DFT results

Formula; Symmetry; System; Functional; Result
Y₃C; No. 166; 0.5 GPa; DFT-PBEsol; "DOS within ~0.2 eV of E_F 1.055 states/eV per atom; avg. Fermi velocity v_F 1.956 10⁵ m/s"
InAg₂Sn₄; No. 12; -; vdW-DF-cx; DOS within ~0.2 eV of E_F 0.475 states/eV per atom